Computed values

Within r2SCAN, the (0001) surface plane of potassium copper telluride (KCu3Te3) (No. 148) is found to have a surface energy σ of 0.25 J m-2.

Cu2ZnSnSeS3 (No. 8) (temperature: 300) was studied in HSE06, where its maximum directional lattice thermal conductivity κ_lat at T = 300 K (BTE with HSE06 force constants) equals 8.66 W/m·K, its κL,avg (300 K, isotopically pure, BTE, HSE06) equals 7.45 W/m·K, its fractional four-phonon scattering rate Γ4/Γ_tot of heat-carrying phonons at 300 K from the HSE06 Boltzmann transport equation (BTE) equals 16.2 %, its Λ at κ_cum/κL = 0.5 (HSE06 phonon BTE, 300 K) equals 231.1 nm, its 300 K lattice thermal conductivity (LTC) along a from the Peierls–Boltzmann equation using HSE06 equals 8.60 W/m·K and its lattice thermal conductivity along the b axis at 300 K from the Boltzmann transport equation with HSE06 equals 6.89 W/m·K.